Compound  Symmetry  Case  expt.  Functional  Remark  Result
CaLaCuGa  F-43m, #216  -  -  PET-MAD-S 1.6 (machine-learned potential)  -  lowest optical phonon at the zone centre (negative if imaginary) 37.87 cm⁻¹
Ba2TaS2Se2(100) surface  I4/mmm, #139  7.2 Å thick  -  rev-vdW-DF2  -  density of states within about 0.2 eV of the Fermi level 0.492 states/eV per atom
TaTi2Sn2Se10  C2/m, #12  two-dimensional (2D) nanosheet, 1-layer slab  -  rVV10  -  work function 5.63 eV
HfZrTa4Al2C8  P1, #1  -  -  DFT (r2SCAN)  -  mean distance from Zr to its 6 nearest neighbours 2.270 Å
LaZnAs2  -  (100) surface slab, thickness t ≈ 8 Å (ordered-cell indices), Mg substitution at the outermost Zn sites  -  DFT-PBEsol  -  work function 3.71 eV
ScAuIn(10-10) surface  P63/mmc, #194  4.1 Å thick  -  hybrid DFT (HSE06)  doubtful: it includes the strain energy of another functional's geometry  surface energy 1.29 J/m2
YRu2GeSi  I4mm  (100) surface, 6.2 Å film  -  r²SCAN+rVV10  doubtful: it includes the strain energy of another functional's geometry  surface energy 2.45 J/m2
LaMnSbO6  P312  (11-20) surface, 10.2 Å film  -  TASK  -  electron affinity 4.89 eV
La3Co2Sn7  P2/m, #10  neutral Sn vacancy defect (VSn) (site 1 of 4), 24-atom simulation cell, with respect to the elemental phases  -  r²SCAN+rVV10  doubtful: it includes the strain energy of another functional's geometry  formation energy 1.28 eV
SiGeO4  I-4, #82  -  -  RS-DDH  -  calculated band gap 9.11 eV
PdCuZnAl(110) surface  F-43m, #216  6.3 Å thick  -  BEEF-vdW  doubtful: the k-mesh, or the interpolation on it, may be too coarse  work function 4.87 eV
V6W5Mo  Immm  (001) surface, 12.9 Å film  -  hybrid DFT (HSE06)  -  density of states within about 0.2 eV of the Fermi level 0.686 states/eV per atom
ScCo6Ge4Si2  P6/mmm  -  -  PET-OMat-S (machine-learned potential)  -  formation energy -0.43 eV/atom
TaSiGe  P3112, #151  -  -  hybrid DFT (HSE06)  -  density of states within about 0.4 eV of the Fermi level 0.250 states/eV per atom; shear modulus (Hill average) 138.9 GPa; Young's modulus (Hill average) 333.1 GPa; energy of mixing from TaSi2 and TaGe2 in the P6422 structure 23.09 meV/atom; Poisson's ratio (Hill average) 0.199; longitudinal speed of sound in a polycrystal 5.995 km/s
chalcopyrite CuGaS2  I-42d, #122  C-for-S substitution (CS), substitution level 1/16  undoped CuGaS2 (I-42d): band gap = 2.43 eV  DFT-PBEsol  -  calculated widest gap near the Fermi level 0.855 eV; calculated gap between filled and empty levels 0.000 eV
MnFe3Co3  R3m, #160  -  -  DFT-PBEsol  without LO-TO splitting  highest zone-center phonon 281 cm-1